First-principles data

With PBE+U, we obtain for Ga<sub>3</sub>Gd<sub>2</sub>Ge<sub>4</sub> (Cmce, orthorhombic) a volume of 20.5 Å3/atom.